Compound & Symmetry & System & Theory & Remark & Result \\
\hline
reaction Rh(C2H4)2(Cp)* → Rh(C2H4)2* + (Cp)* on Rh(111) precovered with 1.3 (Cp) per nm² & - & cell cross-section 1.57 nm^2 & rev-vdW-DF2 & this method missed its lab check on clean surfaces' barriers; the path may rise further; only an estimate, as no saddle converged & intrinsic activation energy of the surface step, from the adsorbed reactant 0.48 eV \\
perovskite BaTiO3 with 1 K for Ba and 1 Nb for Ti per 8 formula units & - & single quasirandom atomic arrangement, relaxed to σij = 0 & GGA-PBEsol & not checked against measurements & E − 0.875 E(perovskite BaTiO3) − 0.125 E(perovskite KNbO3) 18.7 meV per formula unit \\
single B atom inserted into amorphous Ti35Al15N50 & - & ensemble average over cells, no zero-point contribution & RPBE on rescaled r²SCAN geometries & not checked against measurements; the glass itself settled at a site, which makes this unsure; a most stable site has a host atom moved to another place, and a lower one may have been missed; a site's energy may be too low, if the glass itself settled; a cell of the glass isn't fully settled; a learned potential made the glass & solution energy per solute atom at the energetically preferred site, with respect to α-rhombohedral boron -0.46 eV \\
reaction Al(CH3)3* → Al(CH3)2* + CH3* on Al/Rh-terminated RhAl(110) precovered with 7.9 CH3 per nm² & - & cell cross-section 1.01 nm^2 & rev-vdW-DF2 & the barrier may be too high, as the path starts above the reactants' lowest state & Al-C bond length in the transition state (breaking bond) 2.15 angstrom; magnitude of the TS imaginary frequency with the slab atoms held fixed 214 cm⁻¹; net atomic Bader charges summed over the adsorbate in the transition state 0.15 e; ZPVE correction to the forward barrier height 0.05 eV \\
SiHCl2 adsorbed on Co/Si-terminated CoSi(100) precovered with 4.3 PF3 per nm² & - & 1.17 nm² cell & r²SCAN+rVV10//rev-vdW-DF2 & the same calculation in rev-vdW-DF2 missed its lab check on clean surfaces; the slab's lower magnetic state isn't used & formation energy referenced to gas-phase HCl, SiH4 and H2 -2.61 eV; ΔΔE_ads vs. clean surface (positive = weaker binding) 0.80 eV \\
Zn/Mg(0001) (single adatom) & - & - & transition-state theory on r²SCAN+rVV10 & this method missed its lab check on barriers; the prefactor is assumed, and may be tenfold off & exchange frequency per pathway with a surface atom at 25 °C 530 s⁻¹; exchange frequency per pathway with a surface atom at 100 °C 43000 s⁻¹; exchange frequency per pathway with a surface atom at 250 °C 6.3e+06 s⁻¹; exchange frequency per pathway with a surface atom at 400 °C 1e+08 s⁻¹ \\
(CH3)2NNH2(a) → N(CH3)2(a) + NH2(a) on Ir(111) precovered with 7.8 × 10¹⁴ NH/cm² & - & cell cross-section 1.03 nm^2 & r²SCAN+rVV10//rev-vdW-DF2 & the same calculation in rev-vdW-DF2 missed its lab check on clean surfaces' barriers; the layer has a lower arrangement that the search missed & intrinsic activation energy of the surface step, from the adsorbed reactant 0.50 eV \\
Sn_In defect near the interface between amorphous HfO2 and the amorphous In3GaZn2O8 beneath it & - & interface 2, depth 0.9 Å into a-In3GaZn2O8, 6 oxygen neighbors & TASK & one site in one model; shallow levels aren't counted & q for E_VBM ≤ EF ≤ E_CBM in a-In3GaZn2O8 1 e \\
β-Ga2O3 & C2/m & F on O's site next to Li on Ga's site, charge +2, spin 3/2, on the Ga site with 4 O at a mean 1.84 Å and the O site with 4 Ga at a mean 2.01 Å, about Cs symmetry, nucleus: Ga with 6 O at 1.93 to 2.06 Å, 4.4 Å from the atom with the most spin, mean of 2 alike & HSE06 & the ground state is unsure; the sign means little, as η is near 1 & ⁶⁹Ga nuclear quadrupole coupling eQV_zz/h 10.6 MHz; EFG asymmetry (Vxx − Vyy)/Vzz 0.98 \\
shorted metal/ferroelectric/metal capacitor with a tetragonal BaTiO3 (001) film (space group P4mm) between a SrO-ended SrRuO3(001) bottom contact and an Au(001) top contact & - & 17-cation-plane film with TiO2 terminations, cubic-perovskite SrRuO3 and fcc Au matched to the film in-plane lattice, sharp interfaces, single domain, P pointing toward the bottom interface & PBEsol with a finer k-mesh on r²SCAN+rVV10 geometries & the same calculation in HSE06 missed its lab check; sensitive to the k-mesh; a band edge is near the Fermi level in r2SCAN+rVV10, so carriers may spill into the film & Schottky barrier for electrons ΦBn (P away from the contact) 0.19 eV; electron barrier height for polarization directed toward the interface 0.03 eV; hole barrier Φh at the interface with negative bound polarization charge 1.64 eV; Schottky barrier for holes ΦBp (P toward the contact) 1.80 eV \\
H-passivated Si(111) (one H per top Si) with 6.9 per nm² of supplementary H & - & recoil ejection of H from the surface, hydrogen at the very top of the slab, attached through 1 H–Si bond, recoiling perpendicularly outward, 0 K, 1.15 nm² cell & r²SCAN molecular dynamics & this method missed its lab check on differences between elements' cohesive energies & minimum recoil energy for ejection 4.13 eV; minimum recoil energy for ejection over the removal energy at frozen geometry 1.08 \\
Ta & P42/mnm & interstitial He, most stable site, He next to 4 Ta & r²SCAN & - & shortest He-Ta interatomic distance 1.97 angstrom; shortest distance from He to any Ta site of the undistorted host lattice 1.79 angstrom \\
breaking of the Sc-N bond in a cluster model of ScN, ScF2(H2O)-NHSc(OH)2(H2O), on reaction with H3PO4 in the aqueous phase & - & microsolvated by 3 extra waters, 1 mol/L etchant, metal binds the entering ligand first & PBE0-D3(BJ)/SMD//B3LYP-D4 & this method missed its lab check; includes the metal's uptake of water; the metal may hold too few waters; forms with a further bridge, which can be much lower, were left out & Gibbs energy change ΔG for forming the prereaction complex from the separated reactants at 25 °C -111.9 kJ/mol; Gibbs free energy of the first transition state (Sc-O bond formation) relative to the separated reactants at 25 °C -99.5 kJ/mol; G(intermediate) − G(separated reactants) at 25 °C (bond intact, new non-aqua ligand on the metal) -131.3 kJ/mol; Gibbs free energy of TS2 (Sc–N bond cleavage with H transfer) relative to the separated reactants at 25 °C -80.3 kJ/mol; Gibbs energy ΔG of the post-reactive complex relative to the reactants at infinite separation (25 °C) -182.2 kJ/mol \\
γ-InSe (R3m) with P on 3.12% of the Se sites (5.3×10²⁰ cm⁻³) & - & bulk layered crystal, periodic array of neutral dopants, site beside 3 In (in its layer's lower half, along z), at the undoped r2SCAN+rVV10 lattice, site symmetry 3m, no spin-orbit coupling & LAK on r²SCAN+rVV10 geometries & not checked against measurements; another form is close in energy, and other methods may prefer it & Ev(doped) − Ev(undoped) for the lowest sublevel of the split edge -0.515 eV; VBM spectral weight (lowest split component) 9 %; doping-induced shift of the second-lowest sublevel of the split valence band edge 0.134 eV; spectral weight carried by the second-lowest component of the split valence band maximum 90 % \\
GaAs & - & Si(Ga)–C(As), charge 0, atom: Si with 1 C at 1.90 Å and 3 As at 2.45 Å, part of the defect & r²SCAN ΔSCF & such values missed their lab check; one k-point can split like atoms by about 0.3 eV; the frozen core may make Si's shifts 10 to 20% too large & Si 2p XPS chemical shift vs. Si on the Ga site (q = +1) -0.20 eV; initial-state term of ΔEB(Si 2p) (reference: Si on the Ga site, defect charge +1) -0.28 eV; Si 2p XPS shift due to final-state effects (referenced to silicon substituting for gallium in the +1 charge state) 0.08 eV \\
gaseous AsH(OiPr)2 & - & name: diisopropoxyarsine & ωB97M-V//ωB97X-D3(BJ) & - & contribution of arsenic 4p atomic orbitals to the molecular orbital that loses an electron on vertical ionization 36 %; contribution of oxygen 2p atomic orbitals to the molecular orbital that loses an electron on vertical ionization 34 %; contribution of arsenic 4s atomic orbitals to the molecular orbital that loses an electron on vertical ionization 12 %; contribution of hydrogen 1s atomic orbitals to the molecular orbital that loses an electron on vertical ionization 10 %; RMS radius of the orbital vacated by vertical ionization 1.8 angstrom \\
a-InGaZnO4 surface at a coverage of 6.9 OH/nm² & - & band of the umbrella of CH3 bonded to Si (2 modes per cell) at the reacting site before the step O-H* + O-SiMe2(NMe2)* → (O)2SiMe2* + HNMe2 (earlier: SiMe2(NMe2)2 binds at O-H and loses NMe2 as HNMe2), supercell cross-section 1.2 nm² & r²SCAN+rVV10 & not checked against measurements; one small patch, and a learned potential made the glass & integrated IR absorption intensity per cell, polarised along the surface normal 30 km/mol \\
V_O + N near the Al2O3/Ge(001) interface & - & 0.4 Å inside the amorphous Al2O3 layer from interface 1, the top (001) Ge face & HSE06 & one site in one model; not checked against measurements & passivation energy relative to N2 molecules (negative if exothermic) with the Fermi level at Ge midgap -0.14 eV; energy of the passivation reaction consuming NH3 and liberating 3/2 H2, for a Fermi level in the middle of the Ge gap (negative values exothermic) 0.97 eV \\
BP (space group F-43m) doped with C to 2.7×10²¹ cm⁻³ (6.25% substitution of P) & - & periodically doped with neutral impurities, r2SCAN cell parameters from before doping, excluding SOC & LAK on r²SCAN geometries & not checked against measurements & zone-folding-corrected Fermi velocity ratio vF(doped)/vF(undoped band) 0.99; Bloch spectral weight of the unfolded band at the Fermi level EF 97 %; fraction of the band's weight on carbon at the Fermi surface 4.3 %; projected weight of the undoped band on the atom to be replaced, at the Fermi surface 3.6 % \\
ferroelectric orthorhombic HfO2 & - & Sr(Hf), charge -1, spin 1/2, about C1 symmetry, nucleus: Sr with 8 O at 2.32 to 3.04 Å, part of the defect, 2.33 Å from the atom with the most spin & DD-PBE0 on HSE06 geometries & this charge is never the stable one; the electron may be partly the host's own & electric quadrupole coupling constant of strontium-87 -57.2 MHz; integrated spin magnetization in the atom's Voronoi volume 0.022 electrons \\
layered hexagonal phase of GaN containing zinc at 16.7% and silicon at 16.7% of the cation sites, constrained to stay flat & - & wz (0001) in-plane lattice, ε∥ = -2%, 1 SQS, Ga32Zn8Si8N48 & HSE06 on r²SCAN+rVV10 geometries & this method missed its lab check & computed energy gap (counting any defect levels) 2.63 eV \\
Ni(CH2CHCH2)Cp adsorbed on Al/Ni-terminated NiAl(110) precovered with 22.4 Ni per nm² & - & cell cross-section 0.94 nm^2 & rev-vdW-DF2 & - & Bader charge on the adsorbate (net) -0.29 e; work function change upon adsorption, ΔΦ -1.13 eV; maximum harmonic vibrational wavenumber of the adsorbate 3111 cm⁻¹ \\
a free-standing (100) film of 8 cation layers cut from tetragonal (P42/nmc) Hf0.5Zr0.5O2 & - & indexed on a 3.6 × 3.6 × 5.2 Å cell, Hf and Zr in alternate planes, with 1 H2O taken up on each face per 37 Å² cell & one-shot HSE06 on r²SCAN+rVV10 orbitals and geometries & not checked against measurements; it may have no barrier to the lower form; sensitive to the arrangement of H; only metastable; the k-mesh can miss a band edge & ionisation energy (mean of both faces) 7.42 eV; depth of the conduction band minimum below the vacuum level, averaged over both faces 1.60 eV \\
diamond(111), with one H on each top C atom & - & C atom (in C3H9Si; bonded to 3 H and Si; one of 3 alike) of the adsorbed product of the step C-H* + SiMe3(NMe2) → C-SiMe3* + HNMe2, coverage 1.14 per nm² & PBEsol ΔSCF on r²SCAN+rVV10 geometries & its lab check passed, but had no case like this; the product may have lower forms & EB(C 1s) (adsorbate-free surface E_vac = 0, calibrated to one experimental line) 288.41 eV; ΔBE(C 1s) vs. the substrate peak 0.04 eV \\